DFT results

According to PBEsol, tetragonal GeBi2Se2Te2 (space group I-4m2) has a theoretical density of 7.105 g/cc, a ⟨d_NN⟩ of 2.919 angstrom, a length of lattice vector a of 5.944 angstrom, a c of 11.96 angstrom and an average distance from the Bi site to its 6 nearest neighbors of 2.986 angstrom.